DFT results

Formula, Method, Remark, Result
4H-SiC covered by amorphous Ti₀.₉Al₀.₁O₁.₉₅, dielectric-dependent PBE0, a learned potential made the glass, calculated electronic band gap of the insulating layer 4.75 eV
Fm-3m Ag(111) on P42/nmc HfO2(001), r²SCAN+rVV10, this method failed a lab check: work of separation, interface separation energy 0.680 J m-2